First-principles data

Q: What does r2SCAN+rVV10 give for orthorhombic Cs$_2$MgS$_2$ [#72]?
A: The mean net atomic charge of Cs from Bader analysis is 0.78 e, the mean net atomic charge of Mg from Bader analysis is 1.66 e and the mean net atomic charge of S from Bader analysis is -1.61 e.

Q: What does r²SCAN give for orthorhombic ScNi$_2$B$_4$ [#71]?
A: The V$_{zz}$(Sc) is 1.43 ×10²¹ V/m², the Sc-site field-gradient asymmetry parameter is 0.14, the size of the Sc NMR quadrupolar coupling C$_Q$ is 7.63 MHz, the Sc NQR frequency ν$_{NQR}$ (highest line) is 1.63 MHz, the V$_{zz}$(Ni) is 2.42 ×10²¹ V/m² and the Ni-site field-gradient asymmetry parameter is 0.03.

Q: What does r2SCAN with spin–orbit coupling give for the francium uranium selenide Fr2USe4 [I4/mmm]?
A: The electronic band gap at the r2SCAN+SOC level is 0.08 eV.

Q: What does r2SCAN+rVV10 give for orthorhombic Na$_2$TlCl$_5$ [#63]?
A: The electron effective mass is 0.69 m_e.